Computed values

monoclinic NaPbBiO3 (P21/m) | r2SCAN+rVV10 | hole mass (at 6° from the normal to the ab plane): 1.9 m_e | hole mass (along b): 3.5 m_e | hole mass (at 6° from a): 3.9 m_e
Cs2PbFeCl6 (Immm) | r2SCAN+U+rVV10 | hole mass (along a): 15 m_e | hole mass (along c): 21 m_e | hole mass (along b): 42 m_e
monoclinic RbCeSiS4 (P21) | r2SCAN+rVV10 | hole mass (along b): 25 m_e
triclinic Li4CoFeO6 (P1) | r2SCAN+U | hole mass (at 4° from [01−1]): 3.8 m_e | hole mass (at 14° from [101]): 14 m_e | hole mass (at 15° from [1−1−1]): 16 m_e